{"formula": "Mg4Mo2O9 (magnesium molybdenum oxide)", "sg": "P-3c1", "xc": "DFT (r2SCAN)", "G-modulus [GPa]": 79, "Young's modulus [GPa]": 204}
{"formula": "ScIn3S6 (scandium indium sulfide)", "sg": "I4_1/amd", "xc": "DD-r²SCANH with spin-orbit coupling", "calculated E_gap [eV]": 2.15}
{"formula": "Mg3AuAl4(HPO4)4(PO4)4·8H2O", "sg": "P1", "xc": "DFT (r2SCAN)", "E_f [eV atom⁻¹]": -2.01}
{"formula": "RaCa2O3 (radium calcium oxide)", "sg": "P-3m1", "xc": "DFT (r2SCAN)", "elongation of the Wulff shape": 1.125, "flatness of the equilibrium crystal shape": 1, "percentage area of the main crystallographic form in the equilibrium habit [%]": 80, "Wulff-shape surface energy Σγ_hkl A_hkl/ΣA_hkl [J/m2]": 0.41, "formation energy of a 5 nm nanoparticle [eV atom⁻¹]": -2.804, "equilibrium crystal shape (ECS) sphericity Ψ": 0.86}
{"formula": "LiScSb (lithium scandium antimonide)", "sg": "P4/nmm", "xc": "r²SCAN+rVV10", "elongation of the Wulff shape": 1.15, "flatness of the equilibrium crystal shape": 1, "Wulff-shape surface energy Σγ_hkl A_hkl/ΣA_hkl [J/m2]": 0.807, "formation energy of a 5 nm nanoparticle [eV atom⁻¹]": -0.723}
{"formula": "LiZr4Se8", "sg": "R-3m", "xc": "DFT (r2SCAN)", "bulk modulus B0 [GPa]": 33}
{"formula": "Ho-Cu-Zn compound Ho2Cu2Zn", "sg": "P4/mbm", "case": "(221) face", "xc": "DFT (r2SCAN)", "E_surf [J/m2]": 1.22}
{"formula": "Zn-Al compound Zn5Al7", "sg": "Pmm2", "xc": "DFT (r2SCAN)", "mean E_vac for a set of vacancies [eV]": 0.46}
{"formula": "RhGa15Ge4Sb8Te4", "sg": "Cm", "xc": "hybrid DFT (HSE06)", "calculated E_gap [eV]": 0.00}
{"formula": "NaHgAsO4(111) slab", "sg": "Cmcm", "xc": "DFT (r2SCAN)", "remark": "perhaps lowered by a distortion", "E_surf [J/m2]": 0.41}
{"formula": "ReSi (rhenium silicide)", "sg": "P2_13", "case": "(111) face", "xc": "DFT (PBEsol)", "E_surf [J/m2]": 2.64}
{"formula": "Hf-Co-In compound Hf2CoIn", "sg": "C2/m", "case": "(001) face, spin-unpolarized", "xc": "r²SCAN+rVV10", "E_surf [J/m2]": 1.68}
{"formula": "Sr8Y3Cu8CrNb4O32", "sg": "P1", "xc": "r²SCAN+U", "bulk modulus B0 [GPa]": 134}
{"formula": "Ni-Rh-Al compound NiRhAl", "sg": "P-3m1", "xc": "DFT (r2SCAN)", "average volume per atom [A^3/atom]": 12.5}
{"formula": "Ho-Ga compound HoGa3", "sg": "P6_3/mmc", "xc": "DFT (r2SCAN)", "energy cost of the most favourable interchange of two atoms of different species [eV]": 2.53}
{"formula": "ordered Mg0.75Cd0.25Te", "sg": "P-43m", "case": "point defect B_{i}", "xc": "the study of a defect (r²SCAN+rVV10, against HSE06's band edges)", "defect formation energy at mid-gap under the most favorable growth conditions [eV]": 4.59, "energy to form the interstitial from its elemental reservoir at a mid-gap Fermi level [eV]": 4.59}
{"formula": "Sc5Sb4S", "sg": "I4/mmm", "xc": "DFT (r2SCAN)", "surface energy of the most stable facet and termination [J/m2]": 0.53, "Φ (lowest-energy face, lowest-energy termination) [eV]": 4.10}
{"formula": "Li3Ba2MgSb4 (lithium barium magnesium antimonide)", "sg": "P-4m2", "xc": "r²SCAN+rVV10", "crystal density [g/cc]": 5.02, "formation energy with respect to competing phases [meV per atom]": -27, "energy of cohesion [eV atom⁻¹]": 3.21, "N(EF) [per eV per atom]": 0.08}
{"formula": "Nd-Mg-Ir compound Nd2MgIr2", "sg": "P4/mbm", "xc": "DFT (r2SCAN)", "E_f [eV atom⁻¹]": -0.56}
{"formula": "Dy2SbSe", "sg": "Pmmn", "xc": "r²SCAN+rVV10", "elongation of the Wulff shape": 1, "flatness of the equilibrium crystal shape": 1.023, "Wulff-shape surface energy Σγ_hkl A_hkl/ΣA_hkl [J/m2]": 0.71, "formation energy of a 5 nm nanoparticle [eV atom⁻¹]": -1.555, "equilibrium crystal shape (ECS) sphericity Ψ": 0.81}
{"formula": "BaMg4Ge2 (barium magnesium germanide)", "sg": "P4_2/mnm", "xc": "DFT (PBEsol)", "net magnetization [μ_B/atom]": 0.00}
{"formula": "Ce-Rh compound CeRh3", "sg": "Pm-3m", "xc": "DFT (r2SCAN)", "bulk modulus B0 [GPa]": 186}
{"formula": "Pr3Si2S8Br", "sg": "C2/c", "xc": "hybrid DFT (HSE06)", "remark": "4f levels left out", "calculated direct gap Eg^dir [eV]": 3.67, "calculated band gap with SOC [eV]": 3.62}
{"formula": "CdI2-type HfS2", "xc": "r²SCAN, of the electrons alone, at long wavelengths", "refractive index n": 2.741, "refractive index anisotropy (Δn)": 0.787, "expt.": "refractive index = 2.49"}